Crystal & Space group & Functional & Remark & Result & experimental value \\
\hline
TiTa$_{2}$B$_{2}$ & P4/mbm, no. 127 & r2SCAN+DMFT at 600 K with a fixed double counting, paramagnetic & - & gap in the paramagnetic DMFT spectral function 0.0 eV; DMFT mass renormalization 1.08; γ per formula unit (DMFT) 7.7 mJ/(mol K²); max. local √⟨m_z²⟩ (DMFT) 1.57 Bohr magnetons; largest long-lived local moment along one axis in paramagnetic DMFT 0.16 Bohr magnetons & - \\
PdP$_{2}$ & C2/c, no. 15 & AMSET (on r2SCAN's bands) & - & electron mobility in the cell 2656.1 cm²/Vs; hole mobility (μ$_{h}$) of the cell's absorber 249.2 cm²/Vs & - \\
Mg$_{3}$Se$_{2}$S & Cc, no. 9 & HSE06 & - & calculated bandgap 3.9 eV & - \\
BiScO$_{4}$ & Cmmm, no. 65 & derived from the RPA on formation and cohesion (on r2SCAN's orbitals) & - & formation energy per oxygen atom in the random phase approximation -3.21 eV & - \\
ScTiAs & P4/nmm, no. 129 & r2SCAN & - & bulk modulus B$_{0}$ 114 GPa & - \\
LaRu$_{2}$Ge$_{2}$ & I4/mmm, no. 139 & r2SCAN & - & shear modulus G 66 GPa; Young's modulus 168 GPa & - \\
Ni$_{2}$V$_{8}$O$_{15}$ & C2/c, no. 15 & r2SCAN & - & net magnetic moment μ 0.4 Bohr magnetons per atom & - \\
Li$_{9}$NS$_{3}$ & Pm-3m, no. 221 & HSE06 & - & calculated bandgap 3.5 eV & - \\
MnF2 & Pbcn & r2SCAN+U & - & shear modulus G 25 GPa; Young's modulus 69 GPa & MnF2 (rutile, P42/mnm): shear modulus = 29.99 GPa (293 K, Hill average of single-crystal constants, pulse ultrasonic) \\
Li4B2O5 & C2/c & the RPA on formation and cohesion (on r2SCAN's orbitals) & - & atomisation energy per atom within the random phase approximation (RPA) 5.13 eV atom⁻¹; RPA energy of formation ΔE$_{f}$ -2.479 eV atom⁻¹ & - \\
CdBeO$_{2}$ & I-42d, no. 122 & G0W0 with the Wannier-Mott model (from r2SCAN) & estimated for the indirect exciton, with the direct one at 3.31 eV, and with the binding by the Wannier-Mott model & calculated optical gap E$_{opt}$ from G_0W_0 plus the Bethe-Salpeter equation 3.20 eV & - \\
Mg4TeSe2S & I-42m & r2SCAN & - & bulk modulus B$_{0}$ 48 GPa & - \\
wurtzite GaP & P6$_{3}$mc, no. 186 & r2SCAN+rVV10 & - & ρ$_{calc}$ 4.16 g cm⁻³; formation energy ΔE$_{cp}$ relative to the most competing phases 10 meV per atom; cohesion energy 3.79 eV atom⁻¹ & GaP (F-43m): cohesive energy = 3.56 eV per atom (bulk 3D crystal); GaP (cubic -43m, F-43m): density = 4130 kg/m³ \\
Cs$_{2}$HgSiTe$_{4}$ & I-42m, no. 121 & r2SCAN+rVV10 & - & shear modulus G 9 GPa; Young's modulus 24 GPa & - \\
NaScZrO4 & Pmc21 & r2SCAN & - & formation energy -3.4 eV atom⁻¹ & - \\
KYMnWO6 & P21 & r2SCAN+U & - & formation energy -2.7 eV atom⁻¹ & - \\